First-principles data

- cleavage of the Si-N bond in Si(OH)₃-NH₂ (a Si3N4 model cluster) by aqueous F⁻, no further explicit waters, etchant at 1 mol/L, associative path: ωB97M-V/SMD//B3LYP-D4 (remark: this method missed its lab check; with so few waters the separated reactants lie too high, so the etchant seems too reactive; ωB97M-V's Si-N barriers are far below those from measured etch rates) gas-phase electronic energy component of the Gibbs free energy of activation at 25 °C 125.9 kJ/mol, continuum solvation contribution to ΔG‡ at 25 °C -90.2 kJ/mol, ΔZPVE term in ΔG‡ (25 °C) 13.6 kJ/mol, thermal enthalpy correction to ΔG‡ (excluding ZPE) at 25 °C -3.4 kJ/mol, −TΔS‡ at 25 °C 7.4 kJ/mol
- reaction in water in which HO₂⁻ oxidizes the Ge-H bond of Ge(SiH₃)₂(OH)-H (a molecular model of SiGe), extra explicit H2O: 3, etchant: 1 mol/L, reaction type: multistep oxidation: ωB97M-V/SMD//B3LYP-D4 (remark: this method missed its lab check; probably too high, as this functional overestimates saddles with a long O-O bond; ωB97M-V's barriers for Ge and SiGe are far above those from measured etch rates) gas-phase electronic energy component of the Gibbs free energy of activation at 25 °C 3.1 kJ/mol, continuum solvation contribution to ΔG‡ at 25 °C 59.4 kJ/mol, ΔZPVE term in ΔG‡ (25 °C) 1.4 kJ/mol, thermal enthalpy correction to ΔG‡ (excluding ZPE) at 25 °C 1.7 kJ/mol, −TΔS‡ at 25 °C 50.3 kJ/mol
- Ge-Si oxidation reaction of Ge(SiH₃)₂F-SiH₃ (a molecular model of SiGe) with aqueous peroxyacetic acid, extra explicit H2O: 3, etchant: 1 mol/L, reaction type: multistep oxidation: ωB97M-V/SMD//B3LYP-D4 (remark: this method missed its lab check; ωB97M-V's barriers for Ge and SiGe are far above those from measured etch rates) gas-phase electronic energy component of the Gibbs free energy of activation at 25 °C 17.0 kJ/mol, continuum solvation contribution to ΔG‡ at 25 °C 8.5 kJ/mol, ΔZPVE term in ΔG‡ (25 °C) 3.1 kJ/mol, thermal enthalpy correction to ΔG‡ (excluding ZPE) at 25 °C -1.9 kJ/mol, −TΔS‡ at 25 °C 58.1 kJ/mol
- the aqueous cleavage of the Si-O bond of SiH2(OH)-OSiH3 (a cluster model of hydrogen silsesquioxane) by acid hydrolysis with H3O⁺, 3 further explicit waters, etchant at 1 mol/L, associative path: ωB97M-V/SMD//B3LYP-D4 (remark: this method missed its lab check; probably too high, as the hydronium must stay beside the bond) gas-phase electronic energy component of the Gibbs free energy of activation at 25 °C -20.1 kJ/mol, continuum solvation contribution to ΔG‡ at 25 °C 33.8 kJ/mol, ΔZPVE term in ΔG‡ (25 °C) 11.8 kJ/mol, thermal enthalpy correction to ΔG‡ (excluding ZPE) at 25 °C -2.5 kJ/mol, −TΔS‡ at 25 °C 56.4 kJ/mol
- aqueous oxidation of the Si-H bond of SiH(SiH3)2-H (a cluster model of silicon) by H2O2 with HF, 3 more explicit waters, c(etchant) = 1 mol/L, etchant preassembled, oxidation in one step: ωB97M-V/SMD//B3LYP-D4 (remark: this method missed its lab check; B3LYP-D4 and ωB97M-V disagree, so the saddle may be misplaced; probably too high, as this functional overestimates saddles with a long O-O bond) gas-phase electronic energy component of the Gibbs free energy of activation at 25 °C 111.7 kJ/mol, continuum solvation contribution to ΔG‡ at 25 °C 18.3 kJ/mol, ΔZPVE term in ΔG‡ (25 °C) -9.3 kJ/mol, thermal enthalpy correction to ΔG‡ (excluding ZPE) at 25 °C 3.5 kJ/mol, −TΔS‡ at 25 °C 41.8 kJ/mol
- HF-induced Ge-Ge cleavage of the SiGe model cluster GeH(GeH₃)(SiH₃)-GeH₃ in water, 3 extra explicit H2O, [etchant] = 1 M, direct route, no adduct: ωB97M-V/SMD//B3LYP-D4 (remark: this method missed its lab check; ωB97M-V's barriers for Ge and SiGe are far above those from measured etch rates) gas-phase electronic energy component of the Gibbs free energy of activation at 25 °C 156.0 kJ/mol, continuum solvation contribution to ΔG‡ at 25 °C -33.4 kJ/mol, ΔZPVE term in ΔG‡ (25 °C) -6.8 kJ/mol, thermal enthalpy correction to ΔG‡ (excluding ZPE) at 25 °C 2.1 kJ/mol, −TΔS‡ at 25 °C 47.3 kJ/mol
- aqueous cleavage of the Hf-N bond of Hf(NH2)3-NHHf(NH2)3 (a cluster model of a nitrogen-rich nitride of Hf) by water, hydrolytic cleavage in neat water with 3 additional explicit waters: ωB97M-V/SMD//B3LYP-D4 (remark: this method missed its lab check; the metal has fewer neighbors than in many solids, so may react far more easily than its film; the metal may hold too few waters; ωB97M-V's barriers on metals are below measured ones; forms with a further bridge, which can be much lower, were left out) gas-phase electronic energy component of the Gibbs free energy of activation at 25 °C 152.4 kJ/mol, continuum solvation contribution to ΔG‡ at 25 °C -97.9 kJ/mol, ΔZPVE term in ΔG‡ (25 °C) 0.2 kJ/mol, thermal enthalpy correction to ΔG‡ (excluding ZPE) at 25 °C -2.6 kJ/mol, −TΔS‡ at 25 °C 2.9 kJ/mol
- OH⁻-induced splitting of the Si–N bond of the water-solvated silicon nitride cluster Si(NH₂)₂(OH)-NHSiH₃, no further explicit waters, etchant at 1 mol/L, associative path: ωB97M-V/SMD//B3LYP-D4 (remark: this method missed its lab check; with so few waters the separated reactants lie too high, so the etchant seems too reactive; ωB97M-V's Si-N barriers are far below those from measured etch rates) gas-phase electronic energy component of the Gibbs free energy of activation at 25 °C 25.9 kJ/mol, continuum solvation contribution to ΔG‡ at 25 °C 40.6 kJ/mol, ΔZPVE term in ΔG‡ (25 °C) -1.7 kJ/mol, thermal enthalpy correction to ΔG‡ (excluding ZPE) at 25 °C -3.6 kJ/mol, −TΔS‡ at 25 °C 8.8 kJ/mol
- Si-O bond breaking by H₃PO₄ in the water-solvated Si(CH₃)₃-OH cluster model of a low-permittivity organosilicate, 3 extra explicit H2O, [etchant] = 1 M, direct route, no adduct: ωB97M-V/SMD//B3LYP-D4 (remark: this method missed its lab check; a structure keeps a stray imaginary mode) gas-phase electronic energy component of the Gibbs free energy of activation at 25 °C 61.7 kJ/mol, continuum solvation contribution to ΔG‡ at 25 °C -27.9 kJ/mol, ΔZPVE term in ΔG‡ (25 °C) 6.1 kJ/mol, thermal enthalpy correction to ΔG‡ (excluding ZPE) at 25 °C 4.9 kJ/mol, −TΔS‡ at 25 °C 41.4 kJ/mol
- Si–N bond cleavage by HF₂⁻ at Si(OH)₂-NH in the Si(OH)₂NH(SiH₂NH) ring (silicon nitride cluster model) in aqueous solution, 3 extra explicit H2O, [etchant] = 1 M, associative pathway: ωB97M-V/SMD//B3LYP-D4 (remark: this method missed its lab check; ωB97M-V's Si-N barriers are far below those from measured etch rates) gas-phase electronic energy component of the Gibbs free energy of activation at 25 °C -31.9 kJ/mol, continuum solvation contribution to ΔG‡ at 25 °C -3.1 kJ/mol, ΔZPVE term in ΔG‡ (25 °C) 19.1 kJ/mol, thermal enthalpy correction to ΔG‡ (excluding ZPE) at 25 °C -2.6 kJ/mol, −TΔS‡ at 25 °C 57.7 kJ/mol
- aqueous-phase rupture of the In–O linkage in In(OH)₂(H₂O)-OIn(OH)₂(H₂O), a cluster mimicking In₂O₃, by a pair of HF molecules, 3 extra explicit H2O, [preassociated etchant] = 1 M, via initial coordination of the entering group to the metal: ωB97M-V/SMD//B3LYP-D4 (remark: this method missed its lab check; the metal has fewer neighbors than in many solids, so may react far more easily than its film; the metal may hold too few waters; ωB97M-V's barriers on metals are below measured ones; forms with a further bridge, which can be much lower, were left out) gas-phase electronic energy component of the Gibbs free energy of activation at 25 °C 41.9 kJ/mol, continuum solvation contribution to ΔG‡ at 25 °C 7.5 kJ/mol, ΔZPVE term in ΔG‡ (25 °C) -6.7 kJ/mol, thermal enthalpy correction to ΔG‡ (excluding ZPE) at 25 °C -1.1 kJ/mol, −TΔS‡ at 25 °C 0.3 kJ/mol
- aqueous oxidation of the Si-Si bond of Si(SiH3)F2-SiH3 (a cluster model of silicon) by H2O2 with F⁻, 3 extra explicit H2O, preassociated etchant at 1 mol/L, multistep oxidation: ωB97M-V/SMD//B3LYP-D4 (remark: this method missed its lab check) gas-phase electronic energy component of the Gibbs free energy of activation at 25 °C 78.1 kJ/mol, continuum solvation contribution to ΔG‡ at 25 °C -14.3 kJ/mol, ΔZPVE term in ΔG‡ (25 °C) -11.7 kJ/mol, thermal enthalpy correction to ΔG‡ (excluding ZPE) at 25 °C -2.2 kJ/mol, −TΔS‡ at 25 °C 4.5 kJ/mol
- hydrolysis of the Al–O bond in the Al₂O₃ cluster model Al(OH)₂(H₂O)-OAl(OH)₂(H₂O) by H2O in aqueous solution, hydrolytic cleavage in neat water with 3 additional explicit waters: ωB97M-V/SMD//B3LYP-D4 (remark: this method missed its lab check; the metal has fewer neighbors than in many solids, so may react far more easily than its film; the metal may hold too few waters; ωB97M-V's barriers on metals are below measured ones; forms with a further bridge, which can be much lower, were left out) gas-phase electronic energy component of the Gibbs free energy of activation at 25 °C 49.7 kJ/mol, continuum solvation contribution to ΔG‡ at 25 °C -3.4 kJ/mol, ΔZPVE term in ΔG‡ (25 °C) -9.2 kJ/mol, thermal enthalpy correction to ΔG‡ (excluding ZPE) at 25 °C -0.9 kJ/mol, −TΔS‡ at 25 °C 0.5 kJ/mol
- the aqueous cleavage of the Si-N bond of Si(OH)3-NHSi(CH3)3 (a cluster model of SiCN) by acid hydrolysis with H3O⁺, 3 further explicit waters, etchant at 1 mol/L, associative path: ωB97M-V/SMD//B3LYP-D4 (remark: this method missed its lab check; ωB97M-V's Si-N barriers are far below those from measured etch rates) gas-phase electronic energy component of the Gibbs free energy of activation at 25 °C -81.9 kJ/mol, continuum solvation contribution to ΔG‡ at 25 °C 48.1 kJ/mol, ΔZPVE term in ΔG‡ (25 °C) 14.4 kJ/mol, thermal enthalpy correction to ΔG‡ (excluding ZPE) at 25 °C -6.8 kJ/mol, −TΔS‡ at 25 °C 66.6 kJ/mol
- Ge–Ge bond rupture on HF₂⁻ attack in aqueous medium (germanium represented by the cluster GeH₂(OH)–GeH₃), 3 extra explicit H2O, [etchant] = 1 M, direct route, no adduct: ωB97M-V/SMD//B3LYP-D4 (remark: this method missed its lab check; the vibrations don't confirm a saddle; ωB97M-V's barriers for Ge and SiGe are far above those from measured etch rates) gas-phase electronic energy component of the Gibbs free energy of activation at 25 °C 4.1 kJ/mol, continuum solvation contribution to ΔG‡ at 25 °C 60.3 kJ/mol, ΔZPVE term in ΔG‡ (25 °C) 6.6 kJ/mol, thermal enthalpy correction to ΔG‡ (excluding ZPE) at 25 °C 0.2 kJ/mol, −TΔS‡ at 25 °C 51.2 kJ/mol
- aqueous Si(OH)₃-OSiH₃ + NH₃ reaction (Si–O cleavage, SiO₂ cluster model), 3 extra explicit H2O, [etchant] = 1 M, associative pathway: ωB97M-V/SMD//B3LYP-D4 (remark: this method missed its lab check) gas-phase electronic energy component of the Gibbs free energy of activation at 25 °C 41.6 kJ/mol, continuum solvation contribution to ΔG‡ at 25 °C -5.0 kJ/mol, ΔZPVE term in ΔG‡ (25 °C) 16.3 kJ/mol, thermal enthalpy correction to ΔG‡ (excluding ZPE) at 25 °C -7.9 kJ/mol, −TΔS‡ at 25 °C 69.7 kJ/mol